Computed values

crystal, symmetry, case, method, remark, largest atomic spin magnetic moment [μB]
Pb2HfTiO6, No. 99, "Ga_Pb defect, substitution level 1/6", PBE, doubtful, 0.155